(010) N1 Ti1 Zr1 surface (#12), 6.3 Å thick / DFT (r2SCAN) / electron work function: 3.12 eV